Calculated properties

Within r2SCAN+SOC, the Ga$_\text{Al}$ defect (site 1 of 3) in Sr$_{4}$CaAl$_{9}$ (space group R$\bar{3}$m, rhombohedral) (Ga doping level: 3.7%) is found to have an electronic density of states near the Fermi level (within about 0.4 eV) of 0.412 states/eV per atom.

Fe substituting for Cu (site 1 of 3) in Ca3Cu4 (space group R-3) (1 in 16) was studied in rMS-RPBEl, where its electronic density of states near the Fermi level (within about 0.4 eV) equals 0.434 states/eV per atom, its spin polarization near the Fermi level equals -3.68 %, its total magnetic moment per cell equals 2.175 μB and its largest local spin magnetic moment μ$_{spin}$ equals 2.429 μB.

Within vdW-DF, Cl substituting for O in CuSO4 (space group P-42c) (1 in 16) is found to have an electronic density of states near the Fermi level (within about 0.4 eV) of 0.379 states/eV per atom, a spin polarization near the Fermi level of -25.41 %, a total magnetic moment per cell of 1.005 μB and a largest local spin magnetic moment μ$_{spin}$ of 0.442 μB.

AuAl (space group Pnma) was studied in r2SCAN+rVV10, where its electronic density of states near the Fermi level (within about 0.4 eV) equals 0.224 states/eV per atom.

Within LDA (VWN), the Pd$_\text{Ge}$ defect in A15 Cr$_{3}$Ge (Pd doping level: 25%) is found to have an electronic density of states near the Fermi level (within about 0.4 eV) of 0.850 states/eV per atom.

Hf2Zr6ON (space group Fm-3m) was studied in vdW-DF3-opt1, where its electronic density of states near the Fermi level (within about 0.4 eV) equals 0.817 states/eV per atom and its HfZr$_{3}$O–HfZr$_{3}$N mixing energy (Pm$\bar{3}$m endmembers as reference) equals -10.67 meV/atom.

Within rVV10, WMo$_{2}$VS$_{8}$ (space group P3m1, trigonal) is found to have an electronic density of states near the Fermi level (within about 0.4 eV) of 0.148 states/eV per atom, a spin polarization near the Fermi level of -32.69 % and a largest local spin magnetic moment μ$_{spin}$ of 0.764 μB.

Within HSEsol, the neutral Va$_\text{Ca}$ defect in CaFe$_{2}$SiP (space group I4mm, tetragonal) (25-atom supercell) (remark: doubtful: the cells may be in different spin or electronic states, so their differences needn't come from the stated change) is found to have an electronic density of states near the Fermi level (within about 0.4 eV) of 0.237 states/eV per atom and a total magnetic moment per cell of 24.91 μB.